Relaxed structures from a DFT study of interstitial Si at the perfect screw dislocation in Si (Fd-3m)

They can include metastable forms and reference structures, such as a clean host or a free molecule. Learned potentials proposed many of the starting structures, and made any amorphous part.

The defect in the dipole's cell (Si577, charge -2), relaxed in r2SCAN:
577
Lattice="20.3435 -18.8596 1.9249 19.8426 18.8596 -1.9245 0 0 15.3992" pbc="T T T"
Si 28.889 9.816 -0.96
Si 26.663 9.045 -0.756
Si 13.277 8.982 -0.703
Si 24.461 5.895 -0.551
Si 13.28 6.622 -0.633
Si 15.499 9.784 -0.557
Si 24.405 13.01 -0.582
Si 17.767 5.879 -0.464
Si 19.988 6.681 -0.456
Si 19.971 9.039 -0.496
Si 22.196 9.838 -0.542
Si 15.488 12.144 -0.525
Si 22.182 12.199 -0.485
Si 17.71 12.94 -0.443
Si 17.798 3.524 -0.324
Si 17.681 15.296 -0.308
Si 19.898 16.104 -0.285
Si 13.572 -0.451 0.048
Si 32.504 0.338 0.046
Si 15.738 0.367 -0.03
Si 39.07 0.388 0.018
Si 19.845 18.456 -0.028
Si 26.711 -0.398 0.063
Si 5.592 0.437 0.085
Si 24.636 -3.519 0.405
Si 13.5 -2.809 0.359
Si 5.487 2.781 0.36
Si 34.531 3.485 0.394
Si 28.805 0.513 0.505
Si 32.31 2.679 0.525
Si 11.315 -3.701 0.644
Si 26.858 -2.721 0.558
Si 7.72 3.501 0.61
Si 11.302 -6.019 0.718
Si 7.713 5.874 0.706
Si 29.147 -6.686 0.847
Si 30.013 6.673 0.843
Si 29.144 -9.046 0.922
Si 30.016 9.03 0.92
Si 9.049 -6.686 1.043
Si 9.927 9.005 0.973
Si 27.782 3.63 1.117
Si 27.77 5.963 1.131
Si 9.928 6.644 1.051
Si 31.374 -5.936 1.183
Si 12.163 9.749 1.195
Si 25.545 9.849 1.21
Si 31.366 -3.579 1.257
Si 14.412 5.852 1.342
Si 25.539 12.212 1.288
Si 6.754 -2.666 1.379
Si 12.211 2.678 1.35
Si 16.636 6.65 1.437
Si 23.337 6.689 1.385
Si 16.621 9.009 1.388
Si 23.322 9.052 1.361
Si 18.844 9.808 1.431
Si 14.377 12.91 1.402
Si 4.533 -3.488 1.501
Si 33.585 -2.796 1.546
Si 25.592 2.78 1.517
Si 14.432 3.492 1.491
Si 21.112 5.899 1.473
Si 18.826 12.165 1.479
Si 21.047 12.964 1.466
Si 10.288 -0.548 1.605
Si 18.922 2.737 1.635
Si 21.137 3.541 1.604
Si 21.011 15.319 1.613
Si 33.59 -0.451 1.926
Si 23.346 -0.386 1.932
Si 2.193 0.412 1.916
Si 12.41 0.355 1.885
Si 18.986 0.386 1.904
Si 25.515 0.423 1.87
Si 16.78 -0.428 1.955
Si 6.671 -0.343 2.032
Si 35.779 0.366 1.957
Si 19.165 -16.118 2.185
Si 21.374 -15.307 2.206
Si 21.273 -3.542 2.214
Si 16.823 -2.781 2.189
Si 21.352 -12.952 2.336
Si 19.085 -6.7 2.34
Si 14.613 -3.586 2.292
Si 23.483 -2.73 2.262
Si 35.669 2.714 2.267
Si 4.362 3.569 2.287
Si 16.886 -12.214 2.377
Si 23.569 -12.152 2.411
Si 16.876 -9.857 2.425
Si 23.566 -9.795 2.443
Si 19.096 -9.055 2.383
Si 14.625 -5.94 2.421
Si 21.302 -5.896 2.352
Si 14.664 -13.013 2.467
Si 25.789 -6.636 2.517
Si 10.15 -2.771 2.511
Si 12.409 -9.087 2.622
Si 25.785 -8.99 2.581
Si 12.411 -6.739 2.631
Si 28.038 -3.502 2.585
Si 31.16 3.499 2.557
Si 28.025 -5.869 2.706
Si 8.816 2.862 2.657
Si 31.151 5.861 2.697
Si 8.708 0.557 2.934
Si 28.765 0.597 2.919
Si 28.89 9.836 2.894
Si 7.929 -5.865 3.032
Si 28.895 2.915 3.031
Si 11.063 5.841 3.043
Si 32.51 -6.765 3.113
Si 26.659 6.735 3.097
Si 26.656 9.085 3.114
Si 7.941 -3.497 3.154
Si 30.261 -2.789 3.168
Si 11.066 3.477 3.183
Si 13.287 6.631 3.233
Si 13.278 8.991 3.17
Si 24.447 5.924 3.314
Si 15.502 9.782 3.303
Si 22.196 9.828 3.306
Si 15.486 12.138 3.343
Si 24.404 12.995 3.258
Si 24.461 3.565 3.435
Si 17.764 5.872 3.387
Si 19.988 6.673 3.393
Si 19.971 9.031 3.353
Si 22.182 12.188 3.362
Si 17.706 12.942 3.417
Si 34.698 -3.595 3.466
Si 3.381 -2.722 3.486
Si 15.573 2.705 3.477
Si 17.793 3.515 3.528
Si 36.911 -2.784 3.567
Si 22.248 2.767 3.555
Si 17.667 15.299 3.563
Si 19.885 16.104 3.577
Si 3.234 -0.382 3.832
Si 36.891 -0.431 3.843
Si 26.747 -0.334 3.777
Si 15.616 0.362 3.836
Si 22.278 0.416 3.83
Si 13.389 -0.454 3.935
Si 20.094 -0.402 3.859
Si 5.401 0.431 3.905
Si 32.547 0.361 3.911
Si 39.091 0.381 3.867
Si 19.824 18.453 3.862
Si 30.426 -0.572 4.035
Si 22.496 -16.097 4.105
Si 18.04 -15.34 4.144
Si 17.945 -3.568 4.127
Si 20.154 -2.755 4.106
Si 24.633 -3.492 4.244
Si 13.487 -2.798 4.21
Si 5.473 2.788 4.212
Si 18.013 -12.984 4.28
Si 24.689 -12.937 4.337
Si 20.231 -12.179 4.27
Si 20.221 -9.823 4.31
Si 15.751 -6.723 4.332
Si 22.435 -6.662 4.3
Si 17.967 -5.923 4.258
Si 34.53 3.492 4.251
Si 13.54 -12.234 4.436
Si 15.755 -9.079 4.365
Si 22.442 -9.021 4.352
Si 24.656 -5.855 4.396
Si 26.851 -2.67 4.365
Si 32.31 2.693 4.391
Si 26.912 -12.158 4.508
Si 13.537 -9.882 4.501
Si 26.91 -9.804 4.521
Si 11.255 -3.52 4.459
Si 7.659 3.678 4.495
Si 11.261 -5.894 4.554
Si 7.671 5.995 4.569
Si 29.142 -6.696 4.691
Si 30.023 6.671 4.686
Si 29.139 -9.053 4.765
Si 9.929 9.011 4.818
Si 30.02 9.03 4.76
Si 9.046 -6.662 4.9
Si 9.925 6.656 4.893
Si 31.39 -6.016 5.008
Si 27.778 3.623 5.014
Si 27.782 5.963 4.988
Si 31.394 -3.695 5.068
Si 12.152 9.78 5.065
Si 25.532 9.873 5.072
Si 25.526 12.225 5.148
Si 6.765 -2.697 5.199
Si 12.22 2.649 5.23
Si 14.413 5.835 5.198
Si 16.625 9.002 5.242
Si 23.317 9.059 5.22
Si 4.542 -3.507 5.338
Si 21.11 5.903 5.331
Si 16.637 6.643 5.292
Si 23.331 6.699 5.252
Si 18.85 9.804 5.282
Si 18.835 12.163 5.328
Si 14.361 12.924 5.261
Si 21.058 12.966 5.314
Si 33.575 -2.798 5.39
Si 25.587 2.792 5.366
Si 14.44 3.472 5.351
Si 8.69 0.529 5.456
Si 18.924 2.739 5.49
Si 21.139 3.547 5.469
Si 21.027 15.324 5.458
Si 6.569 -0.374 5.737
Si 18.989 0.387 5.747
Si 25.637 0.438 5.689
Si 33.605 -0.451 5.814
Si 16.794 -0.428 5.767
Si 23.429 -0.37 5.766
Si 2.189 0.407 5.821
Si 35.787 0.352 5.808
Si 12.306 0.326 5.88
Si 19.168 -16.126 6.033
Si 16.825 -2.779 6.029
Si 21.378 -15.319 6.051
Si 14.614 -3.588 6.136
Si 21.281 -3.533 6.062
Si 23.492 -2.718 6.11
Si 35.672 2.699 6.112
Si 4.356 3.564 6.142
Si 21.354 -12.963 6.183
Si 16.885 -12.21 6.227
Si 19.096 -9.051 6.234
Si 19.087 -6.695 6.192
Si 21.304 -5.89 6.2
Si 14.664 -13.009 6.325
Si 23.572 -12.162 6.259
Si 16.876 -9.853 6.276
Si 23.562 -9.807 6.29
Si 14.63 -5.941 6.261
Si 12.407 -9.077 6.442
Si 25.788 -9.028 6.422
Si 12.406 -6.722 6.43
Si 25.777 -6.666 6.356
Si 27.988 -3.517 6.392
Si 8.824 2.752 6.363
Si 31.15 3.498 6.422
Si 28 -5.883 6.541
Si 10.16 -2.879 6.506
Si 30.337 -0.566 6.451
Si 31.145 5.865 6.551
Si 28.891 9.828 6.74
Si 10.27 -0.575 6.784
Si 7.913 -5.858 6.891
Si 30.216 -2.853 6.881
Si 28.891 2.866 6.893
Si 11.045 5.844 6.887
Si 26.662 6.746 6.947
Si 32.483 -6.724 7
Si 7.911 -3.495 7.033
Si 11.033 3.477 7.006
Si 13.276 8.978 7.012
Si 26.655 9.089 6.958
Si 13.279 6.619 7.076
Si 24.409 13.007 7.123
Si 17.771 5.878 7.241
Si 24.457 5.92 7.17
Si 19.976 9.037 7.208
Si 15.498 9.782 7.15
Si 22.199 9.838 7.163
Si 15.486 12.142 7.187
Si 22.186 12.198 7.217
Si 34.656 -3.581 7.331
Si 3.404 -2.724 7.328
Si 15.591 2.709 7.337
Si 24.494 3.56 7.313
Si 19.992 6.68 7.25
Si 17.709 12.939 7.261
Si 36.876 -2.778 7.434
Si 22.272 2.765 7.412
Si 17.803 3.523 7.384
Si 17.676 15.295 7.399
Si 19.894 16.103 7.416
Si 28.718 0.627 7.547
Si 3.368 -0.381 7.69
Si 20.11 -0.398 7.709
Si 26.661 -0.4 7.694
Si 36.82 -0.428 7.732
Si 32.238 0.336 7.697
Si 15.743 0.367 7.678
Si 22.326 0.412 7.679
Si 39.024 0.377 7.734
Si 19.833 18.456 7.671
Si 13.576 -0.448 7.752
Si 5.593 0.437 7.786
Si 22.487 -16.099 7.966
Si 18.038 -15.346 7.987
Si 17.944 -3.559 7.975
Si 20.156 -2.752 7.954
Si 18.011 -12.989 8.126
Si 20.227 -12.187 8.114
Si 22.424 -6.676 8.146
Si 17.964 -5.916 8.107
Si 24.621 -3.52 8.089
Si 13.504 -2.806 8.06
Si 5.486 2.781 8.061
Si 34.512 3.482 8.073
Si 24.687 -12.942 8.195
Si 20.217 -9.831 8.156
Si 15.752 -9.074 8.215
Si 22.435 -9.032 8.198
Si 15.746 -6.718 8.183
Si 24.643 -5.882 8.237
Si 26.838 -2.736 8.227
Si 32.288 2.673 8.243
Si 13.531 -12.216 8.287
Si 13.525 -9.854 8.346
Si 11.318 -3.695 8.343
Si 7.719 3.504 8.31
Si 26.903 -12.144 8.404
Si 26.901 -9.796 8.396
Si 11.305 -6.012 8.417
Si 7.712 5.878 8.404
Si 29.127 -6.699 8.529
Si 30.035 6.687 8.547
Si 29.14 -9.055 8.61
Si 30.025 9.041 8.613
Si 9.052 -6.677 8.741
Si 9.926 6.651 8.749
Si 9.922 9.015 8.669
Si 27.786 5.994 8.839
Si 31.328 -5.882 8.865
Si 31.264 -3.502 8.941
Si 27.829 3.672 8.884
Si 12.149 9.787 8.888
Si 25.548 9.854 8.934
Si 14.412 5.849 9.045
Si 25.542 12.216 9
Si 6.758 -2.665 9.079
Si 12.209 2.679 9.051
Si 16.636 6.65 9.139
Si 23.339 6.699 9.105
Si 16.623 9.008 9.09
Si 23.323 9.058 9.071
Si 18.846 9.807 9.131
Si 14.358 12.939 9.096
Si 4.538 -3.49 9.201
Si 25.649 2.776 9.235
Si 14.43 3.491 9.193
Si 21.117 5.9 9.183
Si 18.83 12.164 9.177
Si 21.051 12.965 9.166
Si 33.503 -2.772 9.252
Si 10.288 -0.547 9.305
Si 18.933 2.737 9.343
Si 21.149 3.543 9.32
Si 21.018 15.32 9.309
Si 33.351 -0.435 9.626
Si 2.185 0.411 9.614
Si 12.408 0.356 9.586
Si 19.003 0.387 9.618
Si 25.65 0.413 9.611
Si 29.862 0.828 9.553
Si 16.793 -0.426 9.662
Si 23.441 -0.377 9.654
Si 6.676 -0.342 9.731
Si 35.618 0.349 9.667
Si 19.149 -16.13 9.886
Si 21.36 -15.321 9.904
Si 21.28 -3.539 9.91
Si 16.834 -2.779 9.888
Si 21.336 -12.969 10.034
Si 19.087 -6.698 10.038
Si 21.304 -5.898 10.05
Si 14.621 -3.582 9.99
Si 23.492 -2.736 9.963
Si 35.64 2.708 9.955
Si 4.359 3.568 9.987
Si 16.882 -12.214 10.073
Si 23.553 -12.175 10.108
Si 16.876 -9.855 10.123
Si 23.542 -9.825 10.14
Si 19.095 -9.056 10.081
Si 14.632 -5.935 10.119
Si 14.663 -13.013 10.163
Si 25.735 -6.695 10.21
Si 10.152 -2.77 10.212
Si 12.418 -9.077 10.32
Si 25.756 -9.033 10.276
Si 12.417 -6.731 10.328
Si 27.913 -3.646 10.264
Si 31.22 3.586 10.255
Si 27.963 -5.972 10.392
Si 8.815 2.865 10.357
Si 31.195 5.924 10.409
Si 8.711 0.56 10.634
Si 29.051 2.778 10.647
Si 28.898 9.828 10.598
Si 7.932 -5.865 10.736
Si 11.061 5.85 10.742
Si 32.481 -6.713 10.798
Si 30.043 -2.795 10.826
Si 26.685 6.702 10.828
Si 26.669 9.062 10.829
Si 7.943 -3.497 10.855
Si 11.064 3.484 10.883
Si 13.284 6.642 10.925
Si 13.272 9.006 10.856
Si 24.464 5.912 11.02
Si 15.498 9.793 10.996
Si 22.195 9.833 11.01
Si 15.482 12.152 11.027
Si 24.404 12.998 10.964
Si 24.504 3.552 11.149
Si 17.762 5.871 11.087
Si 19.985 6.675 11.095
Si 19.971 9.033 11.054
Si 22.182 12.192 11.063
Si 17.706 12.947 11.107
Si 34.667 -3.559 11.154
Si 3.386 -2.721 11.184
Si 29.153 -0.626 11.172
Si 15.572 2.702 11.175
Si 17.791 3.514 11.226
Si 17.675 15.304 11.242
Si 36.892 -2.772 11.261
Si 22.282 2.76 11.261
Si 19.892 16.108 11.267
Si 26.815 -0.546 11.516
Si 3.239 -0.381 11.525
Si 36.847 -0.419 11.513
Si 15.612 0.36 11.533
Si 22.338 0.409 11.544
Si 19.83 18.459 11.537
Si 13.386 -0.456 11.633
Si 20.136 -0.399 11.564
Si 5.405 0.433 11.601
Si 39.062 0.383 11.552
Si 32.347 0.462 11.689
Si 22.49 -16.099 11.804
Si 18.016 -15.355 11.838
Si 17.957 -3.56 11.828
Si 20.168 -2.751 11.808
Si 13.489 -2.8 11.909
Si 5.474 2.791 11.911
Si 34.566 3.552 11.941
Si 17.998 -12.996 11.979
Si 24.686 -12.939 12.037
Si 20.215 -12.197 11.968
Si 20.204 -9.842 12.01
Si 15.762 -6.709 12.032
Si 22.403 -6.702 12.003
Si 17.978 -5.913 11.958
Si 24.558 -3.586 11.958
Si 13.574 -12.194 12.134
Si 15.771 -9.059 12.064
Si 22.421 -9.053 12.052
Si 24.617 -5.926 12.103
Si 26.758 -2.841 12.087
Si 32.362 2.778 12.09
Si 26.91 -12.158 12.208
Si 13.557 -9.855 12.198
Si 26.907 -9.804 12.221
Si 11.256 -3.523 12.159
Si 7.659 3.682 12.196
Si 11.264 -5.897 12.254
Si 7.673 6 12.271
Si 29.134 -6.69 12.389
Si 30.031 6.652 12.399
Si 29.139 -9.047 12.467
Si 9.929 9.024 12.52
Si 30.019 9.012 12.467
Si 9.049 -6.669 12.601
Si 9.925 6.666 12.595
Si 31.366 -5.925 12.685
Si 31.337 -3.573 12.727
Si 27.881 3.412 12.714
Si 27.824 5.815 12.679
Si 12.152 9.802 12.746
Si 30.251 0.537 12.811
Si 25.537 9.862 12.774
Si 25.528 12.218 12.849
Si 6.766 -2.697 12.9
Si 12.218 2.649 12.927
Si 14.41 5.838 12.889
Si 23.332 6.695 12.945
Si 16.622 9.006 12.934
Si 23.318 9.055 12.918
Si 14.366 12.942 12.944
Si 4.544 -3.505 13.04
Si 14.437 3.474 13.044
Si 21.11 5.901 13.027
Si 16.633 6.646 12.986
Si 18.846 9.808 12.978
Si 18.832 12.167 13.021
Si 21.055 12.97 13.012
Si 33.548 -2.741 13.073
Si 25.642 2.726 13.058
Si 8.689 0.53 13.155
Si 18.922 2.737 13.183
Si 21.139 3.544 13.157
Si 21.027 15.328 13.154
Si 6.569 -0.374 13.436
Si 33.613 -0.382 13.446
Si 18.986 0.385 13.431
Si 25.747 0.372 13.401
Si 16.791 -0.43 13.459
Si 23.498 -0.391 13.483
Si 2.194 0.412 13.509
Si 35.802 0.376 13.498
Si 12.302 0.325 13.577
Si 19.156 -16.125 13.728
Si 21.369 -15.321 13.75
Si 16.825 -2.781 13.727
Si 14.614 -3.59 13.835
Si 21.277 -3.535 13.774
Si 23.489 -2.737 13.828
Si 35.679 2.724 13.806
Si 4.357 3.568 13.841
Si 21.349 -12.965 13.882
Si 16.901 -12.186 13.93
Si 19.103 -9.043 13.937
Si 19.09 -6.689 13.896
Si 21.306 -5.892 13.906
Si 14.688 -12.967 14.028
Si 23.569 -12.166 13.96
Si 16.886 -9.835 13.978
Si 23.558 -9.813 13.992
Si 14.629 -5.944 13.961
Si 12.407 -9.085 14.144
Si 25.786 -9.036 14.127
Si 12.406 -6.729 14.132
Si 25.775 -6.679 14.066
Si 27.979 -3.543 14.122
Si 8.825 2.752 14.063
Si 31.155 3.482 14.104
Si 10.159 -2.881 14.205
Si 28.004 -5.898 14.256
Si 31.148 5.85 14.272
Si 10.268 -0.577 14.483
Si 7.914 -5.863 14.592
Si 28.991 2.603 14.631
Si 11.046 5.845 14.585
Si 26.679 6.686 14.611
Si 32.485 -6.696 14.664
Si 7.91 -3.498 14.733
Si 30.23 -2.905 14.651
Si 11.034 3.477 14.705
Si 30.469 -0.616 14.809
Si 34.679 -3.557 14.989
Si 3.403 -2.72 15.026
Si 15.586 2.709 15.031
Si 24.485 3.532 14.971
Si 36.902 -2.771 15.112
Si 22.26 2.754 15.095
Si 22.302 0.401 15.343
Si 3.366 -0.378 15.385
Si 20.091 -0.405 15.391
Si 36.883 -0.42 15.393
Si 22.488 -16.094 15.662
Si 18.045 -15.333 15.692
Si 17.935 -3.562 15.678
Si 20.144 -2.756 15.658
Si 18.019 -12.978 15.828
Si 20.235 -12.179 15.817
Si 17.96 -5.918 15.809
Si 24.69 -12.937 15.896
Si 20.223 -9.824 15.859
Si 15.752 -9.073 15.918
Si 22.442 -9.026 15.902
Si 15.743 -6.719 15.886
Si 22.432 -6.67 15.853
Si 24.654 -5.876 15.948
Si 13.531 -12.216 15.99
Si 26.906 -12.139 16.108
Si 13.525 -9.856 16.05
Si 26.908 -9.791 16.101
